The reaction O-H* + SiMe3(NMe2) + MeNH2 → O-SiMe3* + HNMe2 + MeNH2 (first ligand exchange) on low-cristobalite SiO$_2$(101) with 4.9 single silanol groups per square nanometre (cell cross-section 1.63 nm² parallel to the surface) was studied in ωB97M-V//r2SCAN+rVV10 (remark: r2SCAN+rVV10 missed its lab check on barriers; a higher saddle may lie on the way; a lower path may exist), where its forward reaction barrier from the adsorbed state equals 1.13 eV, its E$_{TS}$ relative to separated reactants equals -0.59 eV and its reverse barrier from the adsorbed products equals 0.92 eV. The reaction AcOH → C2H3O2* + H* (by C-H scission; AcOH = acetic acid) on bare C54-TiSi2(001) (1.57 nm² cell) was studied in optB88-vdW//r2SCAN+rVV10 (remark: r2SCAN+rVV10 missed its lab check on barriers; includes a rearrangement of the surface; the slab has a lower form), where its transition-state energy relative to the adsorbed state equals 1.68 eV. Within HSE06-D3(BJ)//r2SCAN+rVV10, the reaction AsH3(g) + H* → AsH2* + H2(g) (exchange with a surface group; the two bonds swap partners) at a surface Ge atom next to Si on hydrogen-terminated Si(001)-2×1 surface (cell cross-section 2.36 nm² parallel to the surface) (remark: not checked against measurements) is found to have a forward reaction barrier from the adsorbed state of 1.95 eV, an E$_{TS}$ relative to separated reactants of 1.66 eV, a reverse barrier from the adsorbed products of 2.32 eV and an effective energy barrier including the desorption step (largest climb from any state to any later state) of 1.95 eV. Within ωB97M-V//r2SCAN+rVV10 with a CCSD(T) cluster correction, the reaction Si2H6(g) + H* → SiH3* + SiH4(g) (exchange with a surface group; the molecule's Si atom gives one of its own H atoms to the leaving group, and takes the surface's) at a surface Si atom on hydrogen-terminated Si(001)-2×1 surface with one carbon atom just beneath the reaction site (cell cross-section 2.36 nm² parallel to the surface) (remark: not checked against measurements) is found to have a forward reaction barrier from the adsorbed state of 2.10 eV, an E$_{TS}$ relative to separated reactants of 1.67 eV, a reverse barrier from the adsorbed products of 2.10 eV and an effective energy barrier including the desorption step (largest climb from any state to any later state) of 2.10 eV. The reaction SiCl4(g) → SiCl3* + Cl* (dissociative adsorption) at two bonded surface atoms (bare Si and bare Si) on hydrogen-passivated silicon (110) surface outside the reaction site (cell cross-section 1.25 nm² parallel to the surface) was studied in rev-vdW-DF2//r2SCAN+rVV10 (remark: r2SCAN+rVV10 missed its lab check on barriers), where its forward reaction barrier from the adsorbed state equals 0.35 eV, its E$_{TS}$ relative to separated reactants equals -0.01 eV, its reverse activation barrier E$_a$(rev) equals 2.11 eV and its max(E$_j$ − E$_i$) over all states i and later states j of the reaction path equals 0.35 eV. Within rev-vdW-DF2//r2SCAN+rVV10, the reaction Si(OH)(OtBu)3 → Si(OH)(OtBu)2* + OtBu* (Si(OH)(OtBu)3 = tris(tert-butoxy)(hydroxy)silane) on W (110), bare (cell footprint 1.13 nm²) (remark: r2SCAN+rVV10 missed its lab check on barriers; crowded by its periodic images; the adsorbed molecule has a nearly broken bond) is found to have a transition-state energy relative to the adsorbed state of 0.08 eV. Within HSE06-D3(BJ)//r2SCAN+rVV10, the reaction O-H* + Ru(EtCp)2 → O-Ru(EtCp)* + EtCpH (Ru(EtCp)2 = bis(ethylcyclopentadienyl)ruthenium) on model native oxide of Mo: a-MoO$_3$, 4.1 OH nm⁻² (cell footprint 1.46 nm²) (remark: r2SCAN+rVV10 missed its lab check on barriers; an electron probably moves on adsorption; its electronic state is in doubt; one patch of a glass that a learned potential made; the adsorbed molecule is an ion) is found to have a transition-state energy relative to the adsorbed state of 1.47 eV. Within ωB97M-V//r2SCAN+rVV10, the reaction C4H9S* + H2O → BuSH + OH* at a full inhibitor layer of butanethiol (bound by BuSH + OH* → C4H9S* + H2O; 2.7 per nm²) on non-crystalline TiO$_2$ with 4.1 surface OH groups per square nanometer (cell footprint 1.46 nm²) (remark: r2SCAN+rVV10 missed its lab check on layers' densities and losses; one patch of a glass that a learned potential made) is found to have a transition-state energy relative to the adsorbed state of 0.75 eV, an E$_{TS}$ relative to the separated reactants of -0.08 eV, an energy change of reaction from isolated reactants to adsorbed products of -0.82 eV, a ΔE, separated reactants → separated products of 0.17 eV and a reaction energy for desorption of the gaseous product of 1.00 eV. The reaction Mo(cht)(CO)3 → Mo(cht)(CO)2* + CO (Mo(cht)(CO)3 = tricarbonyl(cycloheptatriene)molybdenum) on AlN(0001) with 3/4 ML NH$_2$ and 1/4 ML NH$_3$ on the top-layer Al atoms (cell footprint 1.00 nm²) was studied in optB88-vdW//r2SCAN+rVV10 (remark: r2SCAN+rVV10 missed its lab check on barriers; the polar slab has an unscreened field), where its transition-state energy relative to the adsorbed state equals 1.70 eV and its E$_{TS}$ relative to the separated reactants equals 0.87 eV. The reaction Ru(chd)(CO)3 → Ru(chd)(CO)2* + CO (neutral ligand's displacement; chd = 1,3-cyclohexadiene) on hydroxylated HfO$_2$ (monoclinic) (-111), 2.3 terminal + 2.3 bridging OH/nm^2 (cell cross-section 1.31 nm² parallel to the surface) was studied in RPBE//r2SCAN+rVV10 (remark: not checked against measurements), where its forward reaction barrier from the adsorbed state equals 1.54 eV, its E$_{TS}$ relative to separated reactants equals 2.05 eV, its reverse barrier from the adsorbed products equals 0.10 eV and its effective energy barrier including the desorption step (largest climb from any state to any later state) equals 2.05 eV. The reaction Si-O + H2O → Si-OH + H-O of one molecule with one Si-O bond in vitreous Na$_2$Si$_2$O$_5$ (attack on the Si of one SiO4 unit, at a 1.67 Å bond selected for a low-lying product, leaving O shared by 2 Si and 1 Na at 92° and 150° to that bond) was studied in r2SCAN+rVV10 (remark: barely checked against measurements; a learned potential made the glass; other bonds change too; probably about 0.2 eV too low, to judge by coupled cluster on molecules; the search is unsure in glasses with a metal; includes the molecule's move from another atom, where it may react more easily), where its barrier height from the molecule's lowest-energy configuration adjacent to the bond equals 0.83 eV. The reaction SiMe2(nBu)(NMe2) → C8H20NSi* + H* (by C-H scission; SiMe2(nBu)(NMe2) = butyl(dimethylamino)dimethylsilane) on Cu (111), bare (cell footprint 1.48 nm²) was studied in optB88-vdW//r2SCAN+rVV10 (remark: r2SCAN+rVV10 missed its lab check on barriers; a lower path may exist), where its transition-state energy relative to the adsorbed state equals 1.39 eV and its E$_{TS}$ relative to the separated reactants equals 0.25 eV. Within rev-vdW-DF2//r2SCAN+rVV10, the reaction MeSH → SMe* + H* (by S-H scission; MeSH = methanethiol) on Ru (0001), bare (cell footprint 1.01 nm²) (remark: r2SCAN+rVV10 missed its lab check on barriers) is found to have a transition-state energy relative to the adsorbed state of 0.18 eV and an E$_{TS}$ relative to the separated reactants of -1.39 eV. Within rev-vdW-DF2//r2SCAN+rVV10, the reaction HCOOH → O2CH* + H* (by O-H scission) on amorphous Al2O3 with 7.2 OH per nm² (1.11 nm² cell) (remark: r2SCAN+rVV10 missed its lab check on barriers; includes a surface proton's move; one patch of a glass that a learned potential made; the slab has a lower form) is found to have a transition-state energy relative to the adsorbed state of 0.18 eV. Within HSE06-D3(BJ)//r2SCAN+rVV10, the reaction C2H3O2* + H2 → AcOH + H* at a full inhibitor layer of acetic acid (bound by AcOH + OH* → C2H3O2* + H2O; 5.7 per nm²) on wurtzite CoO(0001) with 5.7 bridging OH per nm² (a model of native cobalt oxide) (cell footprint 1.40 nm²) (remark: r2SCAN+rVV10 missed its lab check on layers' densities and losses; a higher saddle may lie on the way; the saddle may be that of another motion; the top comes before the co-reactant splits) is found to have a transition-state energy relative to the adsorbed state of 0.96 eV and an E$_{TS}$ relative to the separated reactants of 0.86 eV. Within RPBE//r2SCAN+rVV10, the reaction N-H* + AlMe2(OiPr) → N-AlMe(OiPr)* + CH4 (first ligand exchange) on beta-Si$_3$N$_4$ (0001) surface, 6.0 NH$_2$/nm² + 6.0 NH/nm² (cell cross-section 1.50 nm² parallel to the surface) (remark: r2SCAN+rVV10 missed its lab check on barriers) is found to have a forward reaction barrier from the adsorbed state of 1.16 eV, an E$_{TS}$ relative to separated reactants of 0.75 eV and a reverse barrier from the adsorbed products of 1.40 eV.